Calculated properties

Q: What does HSE06 on r2SCAN geometries give for an O atom (bonded to 2 Ga and 1 Zn; 2.73 Å from the defect) at an O vacancy (charge 0; the missing O was bonded to 2 Ga and 1 Zn; nearest metals Ga at 1.5 Å, Ga at 1.6 Å, Zn at 2.4 Å, Ga at 3.3 Å and Zn at 3.5 Å) in amorphous In-Ga-Zn oxide (In:Ga:Zn = 1:3:6) (remark: such values missed their lab check; a learned potential made the glass)?
A: The ¹⁷O C_Q is 4.91 MHz.

Task: estimate the HSE06 on r2SCAN geometries result for an O atom (bonded to 3 Ga; 2.55 Å from the defect) at an O vacancy holding one H (charge -1; as H on metal; the missing O was bonded to 3 Ga; nearest metals Ga at 1.4 Å, Ga at 1.7 Å, Ga at 2.1 Å, Ga at 3.1 Å and Ga at 3.5 Å) in amorphous Ga2O3 (a-Ga2O3) (remark: such values missed their lab check; a learned potential made the glass; metals trap two of the electrons).
Answer: ¹⁷O C_Q 5.39 MHz

Task: estimate the HSE06 on r2SCAN geometries result for an O atom (bonded to 2 In and 1 Ga at 1.84 to 2.21 Å) in amorphous In-Ga-Zn oxide (In:Ga:Zn = 2:3:1) (defect-free, quenched sample 6) (remark: such values missed their lab check; a learned potential made the glass).
Answer: ¹⁷O C_Q 5.82 MHz

Q: What does r2SCAN give for an O atom (bonded to 1 Ga and 2 Zn; 2.88 Å from the defect) at an O vacancy (charge 0; the missing O was bonded to 1 Ga and 3 Zn; nearest metals Zn at 1.4 Å, Ga at 1.7 Å, Zn at 2.5 Å, Zn at 2.7 Å and Zn at 2.8 Å) in amorphous gallium zinc oxide with an atomic Ga:Zn ratio of 1:2 (remark: such values missed their lab check; a learned potential made the glass)?
A: The ¹⁷O C_Q is 5.48 MHz and the η (EFG) is 0.65.

Q: What does HSE06 on r2SCAN geometries give for an O atom (bonded to 1 Ga and 3 Zn; 3.16 Å from the defect) at an O vacancy holding one H (charge +1; as H on metal; the missing O was bonded to 1 In and 2 Zn; nearest metals Zn at 1.8 Å, In at 2.0 Å, Zn at 2.6 Å, Zn at 3.4 Å and Zn at 3.4 Å) in amorphous mixed oxide of indium, gallium and zinc in the atomic proportions 2:1:3 (remark: such values missed their lab check; a learned potential made the glass)?
A: The ¹⁷O C_Q is -2.85 MHz.

Task: estimate the LAK on r2SCAN geometries result for an O atom (bonded to 1 In and 3 Zn; 3.17 Å from the defect) at an O vacancy (charge +2; the missing O was bonded to 2 In and 2 Zn; nearest metals In at 2.4 Å, In at 2.5 Å, Zn at 2.5 Å, Zn at 2.9 Å and Zn at 2.9 Å) in amorphous indium zinc oxide with an atomic In:Zn ratio of 1:3 (remark: such values missed their lab check; a learned potential made the glass).
Answer: ¹⁷O C_Q 2.46 MHz

Q: What does LAK on r2SCAN geometries give for an O atom (neighbours Zn at 2.00 Å (which has 4 O), Zn at 2.01 Å (4 O), Zn at 2.06 Å (4 O), In at 2.06 Å (4 O); 2.26 Å from the defect) at an O vacancy (charge +2; the missing O was bonded to 2 In and 2 Zn; nearest metals Zn at 2.2 Å, In at 2.5 Å, In at 2.6 Å, Zn at 2.7 Å and Zn at 3.1 Å) in amorphous In-Zn oxide (In:Zn = 1:2) (remark: such values missed their lab check; a learned potential made the glass; the sign means little, as η is near 1)?
A: The ¹⁷O C_Q is 1.46 MHz and the η (EFG) is 0.99.

Task: estimate the r2SCAN result for an O atom (bonded to 3 Ga; 2.66 Å from the defect) at an O vacancy holding one H (charge +1; as H on metal; the missing O was bonded to 3 Ga; nearest metals Ga at 1.9 Å, Ga at 1.9 Å, Ga at 2.6 Å, In at 3.2 Å and Ga at 3.3 Å) in amorphous indium gallium oxide with an atomic In:Ga ratio of 1:2 (remark: such values missed their lab check; a learned potential made the glass).
Answer: ¹⁷O C_Q 4.36 MHz and η (EFG) 0.37

Task: estimate the r2SCAN result for an O atom (bonded to 1 In and 2 Ga; 2.95 Å from the defect) at an O vacancy (charge +2; the missing O was bonded to 3 Ga; nearest metals Ga at 2.4 Å, Ga at 2.7 Å, Ga at 2.9 Å, Ga at 3.3 Å and Ga at 3.5 Å) in amorphous mixed oxide of indium, gallium and zinc in the atomic proportions 1:4:1 (remark: such values missed their lab check; a learned potential made the glass).
Answer: ¹⁷O C_Q 5.21 MHz and η (EFG) 0.60

Q: What does LAK on r2SCAN geometries give for an O atom (bonded to 1 Ga and 3 Zn; 3.26 Å from the defect) at interstitial H (charge +1; as a hydroxyl; nearest metals Zn at 2.4 Å, Ga at 2.5 Å, Zn at 2.6 Å, Ga at 2.6 Å and Zn at 2.8 Å) in amorphous Ga-Zn oxide (Ga:Zn = 1:5) (remark: such values missed their lab check; a learned potential made the glass)?
A: The ¹⁷O C_Q is 2.44 MHz.

Q: What does r2SCAN give for an O atom (bonded to 4 In; to 3 In without the defect; 3.08 Å from the defect) at an O vacancy holding two H (charge +2; as one H on metal and a hydroxyl; the missing O was bonded to 3 In and 1 Zn; nearest metals In at 2.1 Å, In at 2.1 Å, In at 2.6 Å, Zn at 2.9 Å and In at 3.2 Å) in amorphous indium zinc oxide with an atomic In:Zn ratio of 2:1 (remark: such values missed their lab check; a learned potential made the glass)?
A: The ¹⁷O C_Q is 2.29 MHz and the η (EFG) is 0.40.

Task: estimate the HSE06 on r2SCAN geometries result for an O atom (bonded to 3 Ga; to 3 Ga and 1 Zn without the defect; 2.03 Å from the defect) at an O vacancy (charge 0; the missing O was bonded to 3 Ga; nearest metals Ga at 1.5 Å, Ga at 1.7 Å, Ga at 2.4 Å, Ga at 3.1 Å and Ga at 3.4 Å) in amorphous gallium zinc oxide with an atomic Ga:Zn ratio of 5:1 (remark: such values missed their lab check; a learned potential made the glass).
Answer: ¹⁷O C_Q 5.56 MHz

Task: estimate the LAK on r2SCAN geometries result for an O atom (bonded to 1 In, 1 Ga and 1 Zn; 3.44 Å from the defect) at an O vacancy with one H 3.5 Å away (charge -1; as H on metal; the missing O was bonded to 1 In and 2 Ga; the metals nearest to the vacant site are In at 1.5 Å, Ga at 1.7 Å, In at 2.6 Å, Ga at 2.9 Å and Ga at 3.2 Å) in amorphous mixed oxide of indium, gallium and zinc in the atomic proportions 1:2:1 (remark: such values missed their lab check; a learned potential made the glass; metals trap two of the electrons, and in HSE06 such forms are almost never as stable as charge +1).
Answer: ¹⁷O C_Q 4.60 MHz

Q: What does r2SCAN give for an O atom (bonded to 4 In at 2.08 to 2.37 Å) in amorphous indium gallium oxide with an atomic In:Ga ratio of 2:1 (defect-free quenched configuration #4) (remark: such values missed their lab check; a learned potential made the glass)?
A: The ¹⁷O C_Q is 2.19 MHz and the η (EFG) is 0.41.

Task: estimate the LAK on r2SCAN geometries result for an O atom (bonded to 3 In and 1 Ga; 2.51 Å from the defect) at interstitial H (charge -1; as a hydroxyl; nearest metals Ga at 2.4 Å, Ga at 2.4 Å, In at 3.0 Å, In at 3.0 Å and Zn at 3.3 Å) in amorphous In-Ga-Zn oxide (In:Ga:Zn = 3:1:1) (remark: such values missed their lab check; a learned potential made the glass; metals trap two of the electrons, and in HSE06 such forms are almost never as stable as charge +1; includes a lasting rearrangement of the glass).
Answer: ¹⁷O C_Q -2.64 MHz

Q: What does r2SCAN give for an O atom (bonded to 4 In; 2.32 Å from the defect) at an O vacancy with one H 3.6 Å away (charge -1; as H on metal; the missing O was bonded to 3 In and 1 Ga; the metals nearest to the vacant site are Zn at 1.5 Å, Ga at 1.6 Å, In at 2.5 Å, Zn at 2.8 Å and Zn at 3.5 Å) in amorphous In-Ga-Zn oxide (In:Ga:Zn = 3:1:2) (remark: such values missed their lab check; a learned potential made the glass; it may ionize in a larger cell; metals trap two of the electrons, and in HSE06 such forms are almost never as stable as charge +1)?
A: The ¹⁷O C_Q is 1.72 MHz and the η (EFG) is 0.67.